Calculated properties

Ni4Ag3In3 [P-3m1], neutral vacant nickel site (Va_Ni) (site 2 of 2), 30-atom supercell by r2SCAN => average outward breathing displacement of the defect's nearest neighbours -0.015 Å, largest host-atom relaxation distance 0.248 Å
Cs2Li2ThSe4 [C2/m], neutral vacant selenium site (Va_Se) (4-fold site), 27-atom supercell by r2SCAN => average outward breathing displacement of the defect's nearest neighbours -0.018 Å, largest host-atom relaxation distance 0.112 Å
SnGe11 [P31m], neutral tin-on-germanium antisite defect (Sn_Ge) (site 1 of 5), 36-atom supercell by r2SCAN => average outward breathing displacement of the defect's nearest neighbours 0.129 Å, largest host-atom relaxation distance 0.135 Å
TlCrC2O6 [R-3], neutral vacant carbon site (Va_C), 30-atom supercell by r2SCAN => average outward breathing displacement of the defect's nearest neighbours 0.279 Å, largest host-atom relaxation distance 0.362 Å
IrRh2Ni5 [I4/mmm], neutral vacant iridium site (Va_Ir), 32-atom supercell by r2SCAN => average outward breathing displacement of the defect's nearest neighbours -0.042 Å, largest host-atom relaxation distance 0.076 Å
ordered Cd0.5Hg0.5Te [P21/c], neutral vacant tellurium site (Va_Te) (site 2 of 2), 32-atom supercell by rVV10 => average outward breathing displacement of the defect's nearest neighbours -0.303 Å, largest host-atom relaxation distance 1.142 Å
Mo3VTe8 [Imm2], neutral vacant molybdenum site (Va_Mo) (site 2 of 2), 24-atom supercell by rVV10 => average outward breathing displacement of the defect's nearest neighbours 0.011 Å, largest host-atom relaxation distance 0.056 Å
GaSb [R-3m], neutral Ga vacancy, 28-atom cell by r2SCAN => average outward breathing displacement of the defect's nearest neighbours -0.060 Å, largest host-atom relaxation distance 0.597 Å
Y4ZnSe3 [I4/mmm], neutral Y vacancy (next to 5 Se and 1 Zn), 32-atom cell by r2SCAN => average outward breathing displacement of the defect's nearest neighbours 0.001 Å, largest host-atom relaxation distance 0.097 Å
ordered TiPtGe0.75Si0.25 [Cm], neutral platinum-on-germanium antisite defect (Pt_Ge) (site 1 of 3), 36-atom supercell by r2SCAN => average outward breathing displacement of the defect's nearest neighbours 0.119 Å, largest host-atom relaxation distance 0.142 Å
Ni5AuSn2 [Ama2], neutral Au vacancy, 48-atom cell by r2SCAN => average outward breathing displacement of the defect's nearest neighbours -0.089 Å, largest host-atom relaxation distance 0.237 Å
TiCoAl2 [P4/mmm], neutral vacant aluminum site (Va_Al), 32-atom supercell by r2SCAN => average outward breathing displacement of the defect's nearest neighbours -0.012 Å, largest host-atom relaxation distance 0.038 Å
MoCo4Pt [F-43m], neutral molybdenum-on-platinum antisite defect (Mo_Pt), 24-atom supercell by r2SCAN => average outward breathing displacement of the defect's nearest neighbours 0.007 Å, largest host-atom relaxation distance 0.011 Å
Mg2VRh5B2 [P4/mbm], neutral Mg vacancy, 40-atom cell by r2SCAN => average outward breathing displacement of the defect's nearest neighbours -0.006 Å, largest host-atom relaxation distance 0.061 Å
La2Ir5B4 [Fmmm], neutral vacant boron site (Va_B), 33-atom supercell by r2SCAN => average outward breathing displacement of the defect's nearest neighbours 0.042 Å, largest host-atom relaxation distance 0.122 Å
CaCuBi [Pnma], neutral Ca vacancy, 24-atom cell by PBEsol => average outward breathing displacement of the defect's nearest neighbours -0.008 Å, largest host-atom relaxation distance 0.256 Å
MgIrO4 [P21/c], neutral magnesium-on-iridium antisite defect (Mg_Ir), 24-atom supercell by r2SCAN => average outward breathing displacement of the defect's nearest neighbours 0.095 Å, largest host-atom relaxation distance 0.173 Å
disodium peroxide (NaO) [Cmce], neutral vacant sodium site (Va_Na), 32-atom supercell by r2SCAN => average outward breathing displacement of the defect's nearest neighbours 0.083 Å, largest host-atom relaxation distance 0.158 Å
NaPdPS4 [Fmmm], neutral vacant sulfur site (Va_S), 28-atom supercell by r2SCAN => average outward breathing displacement of the defect's nearest neighbours -0.098 Å, largest host-atom relaxation distance 0.370 Å
Zn3In2Ge3N8 [Cmm2], neutral vacant indium site (Va_In) (site 1 of 2), 32-atom supercell by r2SCAN (remark: doubtful: the cell, or its vacuum, may be too small for this result) => average outward breathing displacement of the defect's nearest neighbours 0.415 Å, largest host-atom relaxation distance 0.877 Å
Pb3Zr2TiO9 [P3m1], neutral vacant oxygen site (Va_O) (next to 1 Ti and 1 Zr), 30-atom supercell by r2SCAN => average outward breathing displacement of the defect's nearest neighbours 0.170 Å, largest host-atom relaxation distance 0.439 Å
Ti3WMo2B4 [Amm2], neutral molybdenum-on-titanium antisite defect (Mo_Ti) (12-fold site), 30-atom supercell by r2SCAN => average outward breathing displacement of the defect's nearest neighbours -0.003 Å, largest host-atom relaxation distance 0.016 Å
ordered W0.625Mo0.375 [P4/mmm], neutral vacant tungsten site (Va_W) (site 2 of 3), 32-atom supercell by r2SCAN => average outward breathing displacement of the defect's nearest neighbours -0.022 Å, largest host-atom relaxation distance 0.048 Å
SrZn4Ge3 [P4/mmm], neutral vacant germanium site (Va_Ge) (5-fold site), 32-atom supercell by r2SCAN => average outward breathing displacement of the defect's nearest neighbours -0.262 Å, largest host-atom relaxation distance 0.296 Å